Q: What does r2SCAN+rVV10 give for AuInBi in No. 12?
A: The shortest Au–In bond length is 2.76 Å and the shortest Au–Bi bond length is 2.94 Å.

Task: estimate the DFT-r2SCAN result for YPd₉Au₂ in No. 123.
Answer: shortest Pd–Au bond length 2.79 Å, shortest Pd–Pd bond length 2.80 Å and shortest Y–Pd bond length 2.84 Å

Q: What does r2SCAN+U give for Rb2CrCl2F4 in I4/mmm?
A: The shortest Cr–F bond length is 1.81 Å, the shortest Cr–Cl bond length is 2.33 Å and the shortest Rb–F bond length is 3.20 Å.

Task: estimate the DFT-r2SCAN result for Ca3Rh4Sn4 in I-43m.
Answer: shortest Rh–Sn bond length 2.51 Å and shortest Ca–Sn bond length 3.28 Å

Task: estimate the DFT-r2SCAN result for TiPt₂ in No. 63.
Answer: shortest Ti–Pt bond length 2.65 Å

Q: What does DFT-r2SCAN give for Na2Ta4O11 in R-3c?
A: The shortest Ta–O bond length is 1.96 Å and the shortest Na–O bond length is 2.45 Å.

Q: What does r2SCAN+rVV10 give for PdTeBrCl in No. 2?
A: The shortest Te–Cl bond length is 2.48 Å and the shortest Pd–Br bond length is 2.57 Å.

Task: estimate the DFT-r2SCAN result for Sr₂AgIn₂ in No. 12.
Answer: shortest Ag–In bond length 2.84 Å, shortest Sr–In bond length 3.40 Å and shortest Sr–Ag bond length 3.42 Å

Q: What does DFT-r2SCAN give for BaMg₄In in No. 63?
A: The shortest Mg–In bond length is 2.89 Å, the shortest Mg–Mg bond length is 2.94 Å and the shortest Ba–Mg bond length is 3.57 Å.

Task: estimate the DFT-r2SCAN result for CaMg3Pt in P21/m.
Answer: shortest Mg–Pt bond length 2.66 Å and shortest Ca–Pt bond length 2.94 Å

Q: What does DFT-r2SCAN give for Tutton salt K₂Mg(SeO₄)₂·6H₂O?
A: The shortest H–O bond length is 0.98 Å, the shortest Se–O bond length is 1.64 Å, the shortest Mg–O bond length is 2.02 Å and the shortest K–O bond length is 2.74 Å.

Q: What does DFT-r2SCAN give for CaMg₄Ga₂ in No. 136?
A: The shortest Mg–Ga bond length is 2.78 Å and the shortest Ca–Ga bond length is 3.31 Å.

Task: estimate the DFT-r2SCAN result for K₂UPuN₄ in No. 10.
Answer: shortest U–N bond length 2.17 Å, shortest Pu–N bond length 2.33 Å and shortest K–N bond length 2.89 Å

Q: What does DFT-r2SCAN give for Mg₅In₂ in No. 63?
A: The shortest Mg–In bond length is 2.92 Å.

Q: What does r2SCAN+U give for langbeinite-type Cs₂Ni₂Mo₃O₁₂?
A: The shortest Mo–O bond length is 1.76 Å, the shortest Ni–O bond length is 2.05 Å and the shortest Cs–O bond length is 3.12 Å.

Task: estimate the DFT-r2SCAN result for SrCuZn2 in R-3m.
Answer: shortest Cu–Zn bond length 2.50 Å and shortest Sr–Zn bond length 3.16 Å

Task: estimate the DFT-r2SCAN result for Sc₂HfGa₅ in No. 107.
Answer: shortest Ga–Ga bond length 2.64 Å, shortest Hf–Ga bond length 2.70 Å and shortest Sc–Ga bond length 2.83 Å

Q: What does DFT-r2SCAN give for Ca8Ir2Ga in C2/m?
A: The shortest Ca–Ir bond length is 2.92 Å and the shortest Ca–Ga bond length is 3.19 Å.

Task: estimate the DFT-r2SCAN result for La₂Au₅Sn₃ in No. 15.
Answer: shortest Au–Sn bond length 2.63 Å and shortest La–Au bond length 3.35 Å

Q: What does DFT-r2SCAN give for Zr₂MoRh in No. 225?
A: The shortest Zr–Mo bond length is 2.85 Å and the shortest Zr–Rh bond length is 2.85 Å.

Q: What does DFT-r2SCAN give for τ-phase Tm₂Ni₂₁B₆?
A: The shortest Ni–B bond length is 2.08 Å, the shortest Ni–Ni bond length is 2.38 Å and the shortest Tm–Ni bond length is 2.51 Å.

Task: estimate the r2SCAN+rVV10 result for Ag₂Cu(SeO₃)₂ in No. 12.
Answer: shortest Se–O bond length 1.66 Å, shortest Cu–O bond length 1.93 Å and shortest Ag–O bond length 2.18 Å

Task: estimate the DFT-r2SCAN result for Li₂CrVSe₄ in No. 10.
Answer: shortest Cr–Se bond length 2.55 Å, shortest V–Se bond length 2.57 Å and shortest Li–Se bond length 2.73 Å

Q: What does r2SCAN+rVV10 give for NiSe₄S₂Br₂ in No. 2?
A: The shortest Se–S bond length is 2.19 Å, the shortest Ni–Se bond length is 2.29 Å and the shortest Ni–Br bond length is 2.31 Å.